Calculated properties

Crystal, System, Method, Remark, Thermodynamic charge-state transition energy (+1/0) measured from the valence band top of 4H-SiC [eV], Thermodynamic charge-state transition energy (0/-1) measured from the valence band top of 4H-SiC [eV]
C on Si's site near the interface of nitrided SiO2 on the polar faces of 4H-SiC, "3.2 Å into the 4H-SiC from interface 1, the Si face, (0001), of 4H-SiC against nitrided SiO2, at a site bonded to 4 C", HISS, one site in one model; the same calculation in HSE06 missed its lab check, 0.85, 3.03